Calculated properties

bare α-Al2O3(0001), Cl atom (bonded to Ta; Cl-Ta 2.44 Å) of intact adsorbed TaCl5, coverage 0.73 per nm²
functional: r2SCAN+rVV10
height above the adsorbate-free surface's top heavy atom: 4.1 Å

InMe3 adsorbed on bare Pt(111), coverage 0.94 per nm², reacted: split into InCH3 (on Pt) and 2 × CH3 (on Pt), 2 In-C bonds opened
functional: r2SCAN+rVV10
shortest bond from adsorbate In to surface Pt: 2.62 Å
shortest bond from adsorbate C to surface Pt: 2.05 Å

bare tungsten(110), reaction SiMe2(C2H4CF3)(NMe2) → C7H15F3NSi* + H* (by C-H scission; SiMe2(C2H4CF3)(NMe2) = (dimethylamino)dimethyl(3,3,3-trifluoropropyl)silane), slab cell with a surface area of 1.13 nm²
functional: optB88-vdW//r2SCAN+rVV10
remark: r2SCAN+rVV10 missed its lab check on barriers
activation barrier (from the adsorbed state): 0.43 eV
transition-state energy (relative to the separated reactants): -0.87 eV

a free-standing (001) film of 8 cation layers cut from monoclinic (P21/c) HfO2, with 2 H2O taken up on each face per 26 Å² cell
functional: PBEsol on r2SCAN+rVV10 geometries
remark: not checked against measurements
energy relative to the bulk monoclinic (P21/c) phase and free H2O at 0 K: -29.3 meV per cation